{"compound": "rhombohedral Au1 I1 O2 Pb2", "space_group": "#166", "method": "r²SCAN", "volume [Å³/atom]": 24.9}
{"compound": "In2Ga2As3Sb", "space_group": "Fmm2", "method": "SCAN+rVV10", "volume [Å³/atom]": 26.7}
{"compound": "orthorhombic ruthenium platinum nickel germanide RuPt4NiGe4", "space_group": "#38", "method": "BEEF-vdW", "volume [Å³/atom]": 16.0}
{"compound": "tetragonal magnesium mercury zinc telluride MgHg2ZnTe4", "space_group": "#115", "system": "+1% uniaxial strain parallel to [001]", "method": "r²SCAN", "volume [Å³/atom]": 33.3}
{"compound": "SrAuAs", "space_group": "P-6m2", "method": "HSE03+SOC", "volume [Å³/atom]": 25.0}
{"compound": "AuCd-type MoPt", "system": "+1% uniaxial strain parallel to [100]", "method": "r²SCAN", "volume [Å³/atom]": 15.2}
{"compound": "rhombohedral Cd2 S3 Se2 Zn3", "space_group": "#166", "method": "r²SCAN", "volume [Å³/atom]": 18.9}
{"compound": "hexagonal hafnium zirconium oxide HfZr5O6", "space_group": "#189", "method": "r²SCAN", "volume [Å³/atom]": 12.8}